Computed values

formula	space group	functional	maximum local magnetic moment [Bohr magnetons]	magnetisation μ0M [T]	absolute value of the spin polarization at EF [%]	energy by which FM order is favored over the best competing order [meV per magnetic atom]
CaFe4As2	Cmmm	r²SCAN	2.80	0.00	0.0	-6